Simulation summary

At the DFT (r2SCAN) level, ZnNi₂Ga (P4/mmm) shows a density of electronic states g(E) within roughly 0.2 eV on either side of the Fermi level of 0.526 states/eV per atom, a ⟨v_F⟩ of 5.253 10⁵ m/s, an unscreened plasma energy averaged over polarisation directions of 6.651 eV, a Drude ħω_p (ab-plane component) of 6.642 eV, a bare c-axis plasma frequency ω_p,c of 6.670 eV and a ρ_0λ averaged over transport directions of 7.167 10⁻¹⁶ Ω m².